Simulation summary

r2SCAN run on Li2Pd3P (R-3m, No. 166) finished: Im ε_inter at ħω = 3 eV = 11, Im ε_inter at ħω = 5 eV = 5.1
r2SCAN+rVV10 run on Bi2Ge3S6 (R3m, No. 160) finished: Im ε_inter at ħω = 0.5 eV = 5.8, Im ε_inter at ħω = 0.75 eV = 9.7, Im ε_inter at ħω = 1 eV = 10, Im ε_inter at ħω = 1.25 eV = 6.9, Im ε_inter at ħω = 1.5 eV = 13, Im ε_inter at ħω = 2 eV = 15
r2SCAN run on TiRhAs (P-62m, No. 189) finished: Im ε_inter at ħω = 3 eV = 17, Im ε_inter at ħω = 5 eV = 7.9
r2SCAN run on Ag4Au4In (I4/mmm, No. 139) finished: Im ε_inter at ħω = 3 eV = 4.7, Im ε_inter at ħω = 5 eV = 4.0
r2SCAN run on Nb4ZnSnC2 (P-6m2, No. 187) finished: Im ε_inter at ħω = 3 eV = 16, Im ε_inter at ħω = 5 eV = 11
r2SCAN run on YIr6B5 (C2/m, No. 12) finished: Im ε_inter at ħω = 0.5 eV = 21, Im ε_inter at ħω = 0.75 eV = 23, Im ε_inter at ħω = 1 eV = 20, Im ε_inter at ħω = 1.25 eV = 18, Im ε_inter at ħω = 1.5 eV = 19, Im ε_inter at ħω = 2 eV = 20
r2SCAN run on Fe9ZnGe2 (I4/mmm, No. 139) finished: Im ε_inter at ħω = 0.5 eV = 71, Im ε_inter at ħω = 0.75 eV = 36, Im ε_inter at ħω = 1 eV = 25, Im ε_inter at ħω = 1.25 eV = 20, Im ε_inter at ħω = 1.5 eV = 21, Im ε_inter at ħω = 2 eV = 18
r2SCAN run on CsC6 (P6_3/mmc, No. 194) finished: Im ε_inter at ħω = 3 eV = 1.1, Im ε_inter at ħω = 5 eV = 1.4